[r²SCAN] SmMn2Si2 (space group I4/mmm) (remark: 4f moments left out): logarithmic derivative of the magnetic moment with respect to volume = 0.85, inverse volume compressibility = 93.6 GPa
[r²SCAN] NbNiRhIr (space group Pmmm): logarithmic derivative of the magnetic moment with respect to volume = 2.05, inverse volume compressibility = 271 GPa
[r²SCAN] Mg2FePt9 (space group P4/mmm): logarithmic derivative of the magnetic moment with respect to volume = 0.67, inverse volume compressibility = 218 GPa
[r2SCAN+U] RuNi₂Sr₆O₁₂ (space group C2/m, monoclinic): logarithmic derivative of the magnetic moment with respect to volume = 0.95, inverse volume compressibility = 121 GPa
[r2SCAN+rVV10] Bi₂MnEu (space group I4/mmm, tetragonal): logarithmic derivative of the magnetic moment with respect to volume = 0.12, inverse volume compressibility = 39.3 GPa
[r²SCAN] RuFe₈Mo₃ (space group P3m1, trigonal): logarithmic derivative of the magnetic moment with respect to volume = 1.09, inverse volume compressibility = 191 GPa
[r²SCAN] IrAlO₄ (space group I4₁md, tetragonal): logarithmic derivative of the magnetic moment with respect to volume = 13.7, inverse volume compressibility = 249 GPa
[r²SCAN] CoIrPt2 (space group R3m): logarithmic derivative of the magnetic moment with respect to volume = 1.17, inverse volume compressibility = 267 GPa